W2C in Pbcn, compare: mixture by RPBE → RPBE band gap 0.00 eV [observed: band gap = 0 eV (orthorhombic, metallic, no gap)]